Sc2Co3Ge5 (Cmc21), dilute Y solute; r2SCAN meta-GGA; heat of solution of Y: -2.04 eV; heat of solution of Y at saturation: 0.49 eV; change of volume by one atom of Y: 5.8 Å³